Simulation summary

* BiSbTe3 (space group P2/m), F on Te's site, an ordered alloy, on the 1e site with 2 Sb + 4 Bi neighbours at a mean 3.23 Å: HSE distance from the F atom to its nearest neighbour, Bi (charge +1) 2.43 Å, displacement of the F atom from the lattice site (charge +1) 1.10 Å, distance from the F atom to its nearest neighbour, Bi (charge -1) 2.50 Å, displacement of the F atom from the lattice site (charge -1) 1.30 Å